Computed values

compound & symmetry & system & functional & remark & result \\
\hline
monoclinic InGaPSb(010) surface & Cm & 8.5 Å thick film & HSE06 & - & calculated band gap 1.62 eV \\
monoclinic La$_3$NPBi(001) surface & P2$_1$/m & 9.3 Å thick film & r²SCAN & - & average nearest-neighbor distance 2.636 angstrom; slab thickness between the outermost nuclei 6.497 angstrom; smallest interatomic separation 2.170 angstrom \\
SrIr2SnSb & P4/nmm & (100) surface, 8.8 Å film & r2SCAN+SOC & - & vacuum work function 3.82 eV \\
trigonal Rh$_2$Al$_3$(10$\bar{1}$0) surface & P$\bar{3}$m1 & 10.8 Å thick film & r2SCAN+SOC & - & vacuum work function 4.45 eV \\
SnGe3 & C2 & neutral Sn vacancy (site 1 of 2), 36-atom cell & HSE06 & - & electronic DOS in a window of about ±0.4 eV centered on the Fermi energy 0.187 states/eV per atom \\
tetragonal Zr$_4$NiZn$_3$ & P4/mmm & Cd$_\text{Zn}$ (site 2 of 2), site fraction 1/12 & vdW-DF2 & - & electronic DOS in a window of about ±0.4 eV centered on the Fermi energy 0.837 states/eV per atom \\
tetragonal TiPd$_4$(001) surface & I4/m & 5.8 Å thick film & r2SCAN+SOC & - & electronic DOS in a window of about ±0.2 eV centered on the Fermi energy 0.631 states/eV per atom \\
K2TcCl6 & - & (111) film, about 11 Å thick, with Cs for the outermost K & PBEsol & - & vacuum work function 4.77 eV \\
Ni5Si & Cmmm & (010) surface, 15.3 Å film & r²SCAN & - & electronic DOS in a window of about ±0.2 eV centered on the Fermi energy 0.817 states/eV per atom; near-E$_F$ spin polarization -47.53 %; highest spin magnetic moment among all atomic sites 0.449 μB \\
trigonal CsMnBiCl$_6$ & P312 & - & TASK & - & highest spin magnetic moment among all atomic sites 4.635 μB \\
orthorhombic CaNi$_2$O$_5$ & Cmcm & Cu$_\text{Ni}$, x_Cu = 25% & LDA & not the ground state; doubtful & net spin magnetic moment per cell 3.986 μB \\
orthorhombic HfZr$_2$Ru$_3$Co$_3$Al$_3$ & Imm2 & - & LDA & - & electronic DOS in a window of about ±0.4 eV centered on the Fermi energy 0.306 states/eV per atom \\
monoclinic LaAuO$_3$ & P2$_1$/m & - & HSE06 & - & formation energy -1.90 eV atom⁻¹ \\
Ti3Ga2O & P4132 & Al substituting for Ga, 1 in 8 & HSE06 & - & electronic DOS in a window of about ±0.4 eV centered on the Fermi energy 0.260 states/eV per atom \\
orthorhombic Co$_6$Ni$_3$Cu & Amm2 & - & r²SCAN & - & lattice parameter a 4.033 angstrom; cell length b 12.32 angstrom; c lattice constant 4.318 angstrom; crystal density 9.184 g/cm3; average nearest-neighbor distance 2.445 angstrom; smallest interatomic separation 2.438 angstrom \\
rhombohedral BaPdGe$_2$ & R$\bar{3}$m & - & vdW-DF3-opt1 & - & electronic DOS in a window of about ±0.2 eV centered on the Fermi energy 0.362 states/eV per atom; average band velocity magnitude at E$_F$ 5.567 10⁵ m/s \\